DFT results

rev-vdW-DF2 predicts that TaWPd₂ [P4mm] has a computed energy band gap of 0.00 eV. r2SCAN meta-GGA gives AuCa [Cmcm] (remark: doubtful) a mean Fermi velocity ⟨vF⟩ of 5.370 10⁵ m/s.